- clean rutile SnO2(110), ordered monolayer of the alcohol C18H38O (R-OH → RO* + H*, R = octadecyl, H* on a surface anion): BEEF-vdW on rev-vdW-DF2 geometries (remark: not checked against measurements; sensitive to the slab's thickness; a small difference, which magnifies errors; at one density or more, protons moved, so the layer isn't quite the equation's product) ΔE_rxn per additional molecule for a coverage change from 3.11 to 4.66 nm⁻² (exothermic if negative) -1.5 eV
- clean RuAl(110), ordered monolayer of the thiol C4H10S (R-SH → RS* + ½ H2, R = butyl): rev-vdW-DF2 (remark: not checked against measurements; r2SCAN+rVV10's magnetism here may be an artefact; a small difference, which magnifies errors) ΔE_rxn per additional molecule for a coverage change from 3.19 to 3.99 nm⁻² (exothermic if negative) -2.5 eV, ΔE_rxn per additional molecule for a coverage change from 3.99 to 5.32 nm⁻² (exothermic if negative) -1.7 eV
- bare RuO2(110), ordered monolayer of the phosphonic acid C8H19O3P (R-PO(OH)2 → RPO3H* + H*, R = octyl, H* on a surface anion): r2SCAN+rVV10 on rev-vdW-DF2 geometries (remark: not checked against measurements; r2SCAN+rVV10's magnetism here may be an artefact; a small difference, which magnifies errors; at one density or more, not every molecule is bonded to the surface; at one density or more, protons moved, so the layer isn't quite the equation's product; at one density or more, without spin, though the layer may be magnetic) ΔE_rxn per additional molecule for a coverage change from 3.40 to 5.10 nm⁻² (exothermic if negative) -1.9 eV
- bare Ni(111), ordered monolayer of the alkyne C20H38 (R-C≡CH → RCC* + ½ H2, R = octadecyl): BEEF-vdW on rev-vdW-DF2 geometries (remark: not checked against measurements; a small difference, which magnifies errors) ΔE_rxn per additional molecule for a coverage change from 3.85 to 4.81 nm⁻² (exothermic if negative) -1.2 eV, ΔE_rxn per additional molecule for a coverage change from 4.81 to 5.50 nm⁻² (exothermic if negative) -2.0 eV